Calculated properties

formula & system & method & remark & initial-state contribution to the O 1s binding energy shift from the average over O atoms in the defect-free film [eV] & initial-state O 1s core-level binding energy shift relative to the same atom in the defect-free structure [eV] \\
\hline
am-InGaZnO4 & O atom (bonded to 1 In, 1 Ga and 1 Zn; 3.30 Å from the defect) at interstitial H (charge -1; as a hydroxyl; nearest metals Ga at 2.4 Å, Zn at 2.6 Å, In at 2.8 Å, Ga at 3.1 Å and Zn at 3.3 Å) & r2SCAN meta-GGA & not checked against measurements; a learned potential made the glass; metals trap two of the electrons, and in HSE06 such forms are almost never as stable as charge +1; includes a lasting rearrangement of the glass; without the cell's charged background, about 0.2 eV higher per unit of positive charge; with the core hole its sign may differ & -0.63 & -0.48 \\